When an anatase TiO2 supercell of 8 formula units with 1 Ti replaced by In and 1 H added interstitially (lowest arrangement found, stress-free, space group Cm) is calculated with r2SCAN+rVV10 (remark: not checked against measurements), the mean bond length of Ti is 1.942 Å, the effective coordination number of Ti is 5.7, the mean bond length of In is 2.117 Å, the effective coordination number of In is 5.7, the mean bond length of H is 0.979 Å and the effective coordination number of H is 1. We ran hybrid DFT (HSE06) on molecular N2 trapped interstitially in an amorphous In/Ga/Zn oxide, In:Ga:Zn = 2:3:1 (at a site beside a void where it rests at charge 0 as an N2 molecule, with N bonded to no metal, and N bonded to no metal, Fermi level at the conduction band minimum, against N2 gas) (remark: a learned potential made the glass; not checked against measurements; without dispersion; one site in one model) and found that its formation energy (charge 0) is 0.21 eV. When the etch step (*Si)2(*SiH)CF + HF(g) → (*Si)2CHF + *SiHF (HF breaking the C-Si dimer bond; C in place of the reacting Si atom) on dimerized Si(100)-(2×1) with one terminal Si-H bond per dimer atom (1.18 nm² cell) is calculated with transition-state theory on rev-vdW-DF2//r2SCAN+rVV10 (remark: r2SCAN+rVV10 missed its lab check on barriers), the log10 of the rate of crossing the barrier in s⁻¹ (from the gas at 1 Torr, per free site, 25 °C) is -17.7, the log10 of the rate of crossing the barrier in s⁻¹ (from the gas at 1 Torr, per free site, 250 °C) is -8.6, the log10 of the rate of crossing the barrier in s⁻¹ (from the gas at 1 Torr, per free site, 600 °C) is -3.7, the log10 of the rate constant of crossing the barrier in s⁻¹ (from the adsorbed state, 25 °C) is -12.2 and the log10 of the rate constant of crossing the barrier in s⁻¹ (from the adsorbed state, 250 °C) is -1.5. When wurtzite AlN with 8.33% Sb on the cation sublattice (stress-free, one quasi-random Al44Sb4N48 cell) is calculated with DFT (LDA) (remark: the same calculation in r2SCAN+rVV10 missed its lab check), the electromechanical coupling kt² is 2.3 %. When F-atom loss on electron ionization of gaseous IrO2F (products: IrO2⁺ + F + 2 e⁻) is calculated with CCSD(T)//ωB97X-D3(BJ) (remark: not checked against measurements; some of this molecule's thresholds have a large triples correction), the thermochemical threshold energy at 0 K is 14.41 eV. When an O atom (neighbours Zn at 1.92 Å (which has 4 O), In at 2.06 Å (6 O), In at 2.13 Å (6 O), In at 2.23 Å (5 O); 3.37 Å from the defect) at an O vacancy holding one H (charge -1; as H on metal; the missing O was bonded to 1 In and 2 Ga; nearest metals Ga at 1.9 Å, In at 2.0 Å, Ga at 2.7 Å, Zn at 3.1 Å and Zn at 3.3 Å) in a-InGaZnO (In:Ga:Zn = 2:1:1) is calculated with r2SCAN ΔSCF (remark: not checked against measurements; a learned potential made the glass; it may ionize in a larger cell; metals trap two of the electrons, and in HSE06 such forms are almost never as stable as charge +1; without the cell's charged background, about 0.2 eV higher per unit of positive charge), the core-level O 1s binding-energy shift (relative to its element's mean in the defect-free film) is 0.10 eV. When the vacancy-vacancy pair (Vac_Hf–Vac_O) in hafnon (hafnium(IV) silicate) (charge -3, spin 1/2, about Cs symmetry, nucleus: O with 1 Si at 1.60 Å and 1 Hf at 1.97 Å, 4.0 Å from the atom with the most spin) is calculated with r2SCAN on HSE06 geometries (remark: in a test radical the isotropic part was over 25% off the all-electron value), the isotropic ¹⁷O hyperfine coupling a is -3.70 MHz and the axial ¹⁷O hyperfine coupling b (A∥ = a + 2b) is -1.71 MHz. We ran ωB97M-V with measured sublimation enthalpies and rev-vdW-DF2's formation energy of the solid on the reaction Mo((CH3)3CN)2(N(CH3)2)2(g) + 6 SiH2Cl2(g) → MoSi2(s) + 2 CH3C(CH2)CH3(g) + 4 SiHCl3(g) + 2 CH3NCH2(g) + 6 H2(g) + N2(g) (remark: this method missed its lab check) and found that its reaction enthalpy at 298 K is -0.22 eV. When Sn on Si's site in MnP-type NiSi (Pnma) is calculated with DFT-PBEsol (remark: not checked against measurements), the lowest principal value of the elastic dipole (positive if it expands the crystal) is 9.5 eV, the middle principal value of the elastic dipole (positive if it expands the crystal) is 11.0 eV and the highest principal value of the elastic dipole (positive if it expands the crystal) is 12.1 eV. We ran DFT (r2SCAN) on Sb substituted at the W position in non-crystalline WN (mean over sites) (remark: not checked against measurements; a learned potential made the glass; some hops differ from the host atom's; only 1 site gave a value; sites were chosen for an easy hop of the host's atom) and found that its binding energy to a neighbouring W vacancy (positive if they attract) is 0.26 eV and its activation energy of the vacancy hop relative to W's own (barrier difference less binding) is -1.21 eV. We ran transition-state theory on rev-vdW-DF2//r2SCAN+rVV10 on bis(cyclopentadienyl)dihydridomolybdenum adsorbed on a full inhibitor layer of bis(dimethylamino)dimethylsilane (bound by SiMe2(NMe2)2 → SiC4H12N* + C2H6N*; 1.1 per nm²), less one molecule per cell, on clean (100)-oriented TiN surface (1.78 nm² cell) (remark: not checked against measurements; with estimated vibrations) and found that its Arrhenius activation energy of molecular desorption (250 °C) is 1.72 eV, its log10 of the rate constant of molecular desorption in s⁻¹ (150 °C) is -2.7, its log10 of the rate constant of molecular desorption in s⁻¹ (250 °C) is 1.3 and its log10 of the rate constant of molecular desorption in s⁻¹ (350 °C) is 3.9. When gaseous SiF(OMe)3 (name: fluorotrimethoxysilane) is calculated with PBE0-D3(BJ)//ωB97X-D3(BJ) (remark: not checked against measurements), the vertical ionization energy is 10.40 eV and the adiabatic ionization energy is 9.74 eV.